- hydroxylated tetragonal SrTiO3(001), SrO-ended, with 3.3 OH that bridge two Sr and 3.3 lattice OH per nm², surface O atom (bonded to H and 2 Sr; accepting an H bond from O; level with the surface's top heavy atom; one of 4 alike): HSE06 ΔSCF on r2SCAN+rVV10 geometries (remark: its lab check passed, but had no case like this; the real surface's full reconstruction is left out; the surface is metastable, as it has a lower form) O 1s XPS binding energy on the vacuum scale with single-line experimental calibration 534.47 eV, oxygen 1s core-electron binding energy shift (ΔCEBE) from the same level in the substrate 1.97 eV
- β-silicon nitride, Si_N–Al_Si center, charge +2, on the N site with 3 Si at 1.73 Å, atom: Si with 2 N at 1.92 to 1.98 Å and 2 Si at 2.25 to 2.33 Å, part of the defect: r2SCAN ΔSCF (remark: such values missed their lab check; the frozen core may make Si's shifts 10 to 20% too large) Si 2p BE shift vs. pristine crystal 0.19 eV, initial-state contribution to the Si 2p core-level shift relative to the perfect crystal 0.89 eV, final-state contribution to the Si 2p core-level shift relative to the perfect crystal -0.70 eV
- t-ZrO₂:Ga (P42/nmc) with 6.25% Ga on the cation sublattice and 1.56% charge-compensating V_O on the O sublattice, coherent with the (001) plane of the polar phase at 0% biaxial strain, in its own most stable orientation, one SQS supercell (Zr₃₀Ga₂O₆₃): r2SCAN meta-GGA (remark: not checked against measurements) calculated band gap Eg (counting any defect levels) 4.30 eV
- isolated system of one neutral carbon atom and one neutral chromium atom, in the lowest electronic state located: scalar-relativistic r2SCAN ε_HOMO(R = 0.1 Å) -4.90 eV, ε_HOMO(R = 0.125 Å) -5.00 eV, ε_HOMO(R = 0.15 Å) -5.10 eV, ε_HOMO(R = 0.2 Å) -5.22 eV, ε_HOMO(R = 0.25 Å) -5.30 eV, ε_HOMO(R = 0.3 Å) -4.12 eV
- 2×1-reconstructed Si(100) with both atoms of each dimer terminated by one Cl apiece, reaction Cl* + Si2H6 → H* + SiH2(SiH3)Cl, surface cell area 1.18 nm², p = 10 Pa: transition-state theory on optB88-vdW//r2SCAN+rVV10 (remark: r2SCAN+rVV10 missed its lab check on sticking probabilities; a lower, reacted state exists) log10 of the net rate per site in s⁻¹ at 150 °C, ignoring competing reactions -13.9, log10 of the net rate per site in s⁻¹ at 250 °C, ignoring competing reactions -11.2, log10 of the net rate per site in s⁻¹ at 350 °C, ignoring competing reactions -9.3, log10 of the net rate per site in s⁻¹ at 450 °C, ignoring competing reactions -7.9
- wurtzite AlN with 27.1% Sc on the cation sublattice, stress-free, Al₃₅Sc₁₃N₄₈ SQS supercell, one configuration: r2SCAN+rVV10 V per cation 22.60 Å3, c/a 1.551, average internal structural parameter u 0.3911
- amorphous phase of In-Ga-Zn-O with 1:3:2 cation stoichiometry, O atom (bonded to 1 In and 3 Zn at 1.94 to 2.17 Å), defect-free, melt-quenched sample 1: r2SCAN meta-GGA (remark: such values missed their lab check; a learned potential made the glass) ¹⁷O quadrupolar coupling constant C_Q 1.46 MHz, EFG tensor asymmetry 0.36
- zinc-blende GeSi, Ru_Si, ordered cell, neutral defect density 1e20 cm⁻³: r2SCAN + T-matrix and Boltzmann transport (remark: this method missed its lab check; the real, disordered material conducts heat much less well) average phonon-defect scattering rate at 0.5 THz due to force-constant changes only 0.0032 ns⁻¹, average phonon-defect scattering rate at 1 THz due to force-constant changes only 0.051 ns⁻¹, average phonon-defect scattering rate at 1.5 THz due to force-constant changes only 0.28 ns⁻¹, average phonon-defect scattering rate at 2 THz due to force-constant changes only 1.2 ns⁻¹, average phonon-defect scattering rate at 3 THz due to force-constant changes only 46 ns⁻¹, average phonon-defect scattering rate at 4 THz due to force-constant changes only 43 ns⁻¹
- gas-phase dissociative electron attachment e⁻ + HfH(NMe2) → Hf(NMe2) + H⁻: B2GP-PLYP-D3(BJ)//ωB97X-D3(BJ) (remark: not checked against measurements; the spin-orbit correction may lower a closed shell slightly too much) Eth (thermochemical, 0 K) 2.33 eV
- dissociative electron ionisation of an isolated CrO₂(OH) molecule into CrO(OH)⁺, atomic oxygen and 2 outgoing electrons: CCSD(T)//ωB97X-D3(BJ) (remark: not checked against measurements; some of this molecule's thresholds have a large triples correction; spin-contaminated) Eth (thermochemical, 0 K) 13.64 eV
- amorphous Ga2O3, Ga atom (bonded to 4 O; 2.46 Å from the defect) at an O vacancy (charge 0; the missing O was bonded to 3 Ga; nearest metals Ga at 1.2 Å, Ga at 1.9 Å, Ga at 2.5 Å, Ga at 3.3 Å and Ga at 3.4 Å): r2SCAN meta-GGA (remark: not checked against measurements; a learned potential made the glass; includes a lasting rearrangement of the glass; with the core hole its sign may differ) Ga 1s BE shift (initial state only) vs. mean Ga BE of the defect-free film 0.59 eV, initial-state Ga 1s core-level shift (CLS) from the same atom's binding energy in the pristine structure 0.33 eV
- gas-phase reaction Hacac → CH3CCC(CH3)O + H2O, Hacac: acetylacetone (enol): CCSD(T)//PBE0-D3(BJ) (remark: not checked against measurements) molar enthalpy of reaction at 298 K 169.3 kJ mol⁻¹
- amorphous indium gallium oxide with an atomic In:Ga ratio of 3:1, O atom (bonded to 3 In and 1 Ga; 2.73 Å from the defect) at an O vacancy holding one H (charge -1; as H on metal; the missing O was bonded to 3 In and 1 Ga; nearest metals In at 2.1 Å, Ga at 2.2 Å, In at 2.5 Å, In at 2.7 Å and In at 3.7 Å): LAK on r2SCAN geometries (remark: such values missed their lab check; a learned potential made the glass; it may ionize in a larger cell; metals trap two of the electrons, and in HSE06 such forms are almost never as stable as charge +1) ¹⁷O quadrupolar coupling constant C_Q 0.92 MHz
- cleavage of adsorbed SiCl₂F into adsorbed SiCl₂ and one F adatom on the Si-terminated (021) face of TiSi₂ in the C49 structure (lattice constants ordered a < c < b): optB88-vdW//rev-vdW-DF2 (remark: the same calculation in rev-vdW-DF2 missed its lab check) barrier height from the adsorbed reactant to the transition state 0.84 eV
- pseudomorphic Ir/Pd(111): r2SCAN+rVV10 (remark: this method missed its lab check on wetting; the slab's magnetism may be an artefact) energy cost per film atom of growing monolayer 1 from strain-free bulk metal (negative when wetting is favoured) 0.64 eV, change in surface free energy from the first ML at 0 K, with the metal chemical potential set to the bulk metal 1.57 J/m2, Eb(1 ML) = (E_slab + N E_atom − EML/slab)/N 6.94 eV, first-monolayer subsurface energy relative to the surface overlayer, per atom (negative if burial is favoured) -0.30 eV
- tungsten carbide (space group P-6m2), free-standing (0001) nanofilm (thickness 4.12 nm), 29-atomic-layer slab with two W-terminated surfaces: r2SCAN meta-GGA (remark: this method missed its lab check on elements' work functions) electron work function 5.13 eV